splitting of Ir acetylacetonate, Ir(acac)*, into Ir* and acac* on Ir(100), acac: acetylacetonate / harmonic transition-state theory on RPBE//rev-vdW-DF2 (remark: no saddle was found on the path) / log10 of the forward rate coefficient in s⁻¹ at 200 °C 7.0 / log10 of the forward rate coefficient in s⁻¹ at 300 °C 8.3 / log10 of the forward rate coefficient in s⁻¹ at 400 °C 9.3 / log10 of the backward rate constant in site⁻¹ s⁻¹ at 300 °C and unit coverages 8.4